When in-plane Ta diffusion along the coincidence interface between Rh(111) and Si-terminated 3C-SiC(111) (surface cell ratio 4:3, misorientation 30°, ε1 = 0.7% and ε2 = 0.7% in SiC) is calculated with r2SCAN meta-GGA (remark: this method missed its lab check; an idealized interface), the energy penalty for substitutional occupancy by Ta relative to its most stable state there is 0.00 eV and the excess energy of the Ta_Rh–V_Rh defect complex over the most favorable Ta state there is 1.19 eV.